Calculated properties

Formula & Space group & Functional & Remark & Formation enthalpy [eV atom⁻¹] \\
\hline
orthorhombic C4H12CdI2N4O4 & Fdd2 & DFT (PBEsol) & doubtful: it includes the strain energy of another functional's geometry & -0.60 \\
Ca3Ga2O6 & R-3c & DFT (PBEsol) & - & -2.39 \\